Computed values

W$_{2}$Si (space group P$\bar{3}$1m, #162), (0001) plane strained biaxially by +2%; DFT (r2SCAN); strain along the (0001) plane normal -2.380 %
CdCu$_{7}$O$_{8}$ (space group P3m1, #156), (0001) plane strained biaxially by -1.5%; DFT (r2SCAN); strain along the (0001) plane normal 1.534 %
MnN2Se2 (space group P-3m1), -3% biaxial strain in the (0001) plane; r2SCAN+rVV10; strain along the (0001) plane normal 1.338 %
SnGe3Si10 (space group R3m), +1% biaxial strain in the (0001) plane; DFT (r2SCAN); strain along the (0001) plane normal -0.388 %
In$_{2}$Sn$_{7}$ (space group P$\bar{3}$1m, #162), (0001) plane strained biaxially by +1%; DFT (r2SCAN); strain along the (0001) plane normal -0.746 %
Ga$_{3}$B$_{3}$As$_{4}$Sb$_{2}$ (space group P3m1, #156), (0001) plane strained biaxially by -1.2%; DFT (r2SCAN); strain along the (0001) plane normal 0.423 %
TiIn$_{2}$AlO$_{6}$ (space group R3, #146), (0001) plane strained biaxially by -2%; DFT (r2SCAN); strain along the (0001) plane normal 2.051 %
SrCaO$_{2}$ (space group R$\bar{3}$m, #166), (0001) plane strained biaxially by +2%; hybrid DFT (HSE06); strain along the (0001) plane normal -1.107 %
VSn$_{3}$Se$_{8}$ (space group P$\bar{3}$m1, #164), (0001) plane strained biaxially by -0.75%; rev-vdW-DF2; strain along the (0001) plane normal 0.814 %
Hg$_{3}$Zn$_{3}$SSe$_{5}$ (space group P3m1, #156), (0001) plane strained biaxially by +1.2%; DFT (r2SCAN); strain along the (0001) plane normal -0.910 %
CaCd$_{2}$P$_{2}$ (space group P$\bar{3}$m1, #164), (0001) plane strained biaxially by +1%; DFT (PBEsol); strain along the (0001) plane normal -0.689 %
RuAg$_{2}$Cu$_{3}$ (space group P3m1, #156), (0001) plane strained biaxially by +2.4%; DFT (PBEsol); strain along the (0001) plane normal -1.861 %